- rhombohedral In$_6$WO$_{12}$ (R$\bar{3}$): r2SCAN meta-GGA volumetric mass density 5.82 g/cm^3, cohesive energy of the solid 4.62 eV atom⁻¹
- CaPbSnTe3 (Imm2): r2SCAN+rVV10 heat of formation -0.88 eV atom⁻¹
- Mg2Ti2KrF14 (P-1): r2SCAN meta-GGA Debye-averaged speed of sound 2.41 km s⁻¹, fastest elastic wave speed in any crystal direction 5.63 km s⁻¹, minimum acoustic velocity v$_{min}$ over all propagation directions 1.35 km s⁻¹, polycrystalline specific acoustic impedance ρv_L 10.4 MRayl, minimum lattice thermal conductivity at 300 K (Cahill model) 0.70 W/m·K
- tetragonal La$_2$NpO$_4$S (P4/mmm): r2SCAN+U volumetric mass density 7.36 g/cm^3, energy relative to the most stable decomposition products 56 meV per atom
- MoBO₃ (P6₃22): r2SCAN+U average volume per atom 10.3 Å3/atom
- hexagonal LaCuO$_2$ (P6$_3$/mmc), temperature: 300: Boltzmann equation in r2SCAN Tr(κ$_L$)/3 at 300 K from DFT (r2SCAN) and the Boltzmann transport equation 13.85 W/m·K, lowest principal lattice thermal conductivity at 300 K from the phonon Boltzmann equation with r2SCAN force constants 12.71 W/m·K, ratio of κ$_L$ in the most conductive direction to that in the least conductive at 300 K (Boltzmann transport, r²SCAN) 1.27, average frequency-normalised phonon linewidth at 300 K (Boltzmann transport, r2SCAN) 2.49 %, off-diagonal fraction κ$_{OD}$/κ$_L$ at 300 K (BTE, r2SCAN) 0.97 %
- orthorhombic sodium cuprate(III) (Cmcm): r2SCAN+U volumetric mass density 4.26 g/cm^3, energy relative to the most stable decomposition products 6 meV per atom
- BiInS3 (Pnma), carriers: electrons: HSE06 with spin-orbit coupling where it matters, over all directions electron band mass 0.57 m_0
- orthorhombic AlGeAs (Imm2): r2SCAN+rVV10 rigidity modulus 46 GPa, Young's modulus 114 GPa
- Na4Tl4Al6Si6O24BrF (P2): HSE06 hybrid DFT theoretical band gap 4.66 eV
- tetragonal LiNiPtSb (P4/nmm): DFT (PBEsol) rigidity modulus 34 GPa, Young's modulus 95 GPa
- tetragonal NaBaAgSiTe$_4$ (I$\bar{4}$): r2SCAN meta-GGA heat of formation -0.84 eV atom⁻¹
- cubic Hf$_2$SiN$_4$ (100) surface (Fd$\bar{3}$m): r2SCAN meta-GGA electron work function 4.74 eV
- orthorhombic FeSn$_2$SbO$_8$ (Cmmm): r2SCAN+U heat of formation -1.82 eV atom⁻¹
- mullite-type Bi$_2$Al$_4$O$_9$: r2SCAN+rVV10 heat of formation -2.71 eV atom⁻¹
- tetragonal Mg$_7$Ge$_2$Bi$_2$ (P4$_2$/mmc), temperature: 300: Boltzmann equation in PET-MAD, on a structure that the potential relaxed and DFT didn't MLIP-BTE fraction of phonon thermal conductivity arising from intermode tunneling at 300 K 14.23 %, 4ph share of the total scattering rate of heat-carrying phonons at 300 K (phonon BTE with an ML potential) 5.0 %, mean free path above which phonons carry half of the heat at 300 K (Boltzmann transport, machine-learned potential) 28.8 nm, κ$_L$ along a at 300 K (MLIP, BTE) 1.82 W/m·K, κ$_L$ along b at 300 K (BTE, MLIP) 1.82 W/m·K, c-axis lattice thermal conductivity at 300 K from the Boltzmann transport equation with a machine-learned potential 2.34 W/m·K